Computed values

Lu3ScNi2Ga2 (space group I4mm) by BEEF-vdW (remark: doubtful: it includes the strain energy of another functional's geometry) -> mixing enthalpy with respect to P4/mmm Sc2NiGa and P4/mmm Lu2NiGa 6.827 meV per atom
LuScNiGa (space group I4/mmm) by BEEF-vdW (remark: doubtful: it includes the strain energy of another functional's geometry) -> mixing enthalpy with respect to P4/mmm Sc2NiGa and P4/mmm Lu2NiGa 13.74 meV per atom